Computed values

When H2 adsorbed on amorphous SiO2 with 4.1 OH per nm², carrying the product of O-H* + Mo(cht)(CO)3 → O-Mo(CO)3(cht·H)* (in-plane cell area 1.45 nm²) is calculated with optB88-vdW//r2SCAN+rVV10 (remark: not checked against measurements; one patch of a glass that a learned potential made; the slab has a lower form), the adsorption energy for molecular (undissociated) adsorption, negative if favorable is -0.19 eV.
When the 19 O atoms (those within 4 Å of the defect) at an O vacancy holding two H (charge 0; as two H on metals; the missing O was bonded to 1 In, 1 Ga and 1 Zn; nearest metals Zn at 2.6 Å, In at 2.6 Å, Ga at 2.7 Å, Zn at 2.9 Å and Zn at 3.2 Å) in low-density non-crystalline InGaZnO4 (mass density 5.53 g/cm³) is calculated with r2SCAN (remark: not checked against measurements; a learned potential made the glass), the site-averaged initial-state O 1s CLBE shift relative to the same sites without the defect is -0.06 eV.
We ran r2SCAN+rVV10 on SF4 adsorbed on fluorinated monoclinic HfO2(-111), with 18.3 F per nm² (coverage 0.76 per nm², intact) (remark: not checked against measurements; partly dissociated, with a bond stretched by over 18%; the surface is metastable, as it has a lower form; at best metastable, as a reacted form is lower in r2SCAN+rVV10; a bond of the surface opens) and found that its binding energy to the surface (negative if bound) is -1.01 eV.
We ran RPBE//rev-vdW-DF2 on the reaction cyclo[CH(O)CHCHCHCH]* → (Cp)* + O* on Ru(10-15) and found that its transition-state energy relative to the adsorbed reactant is 0.41 eV.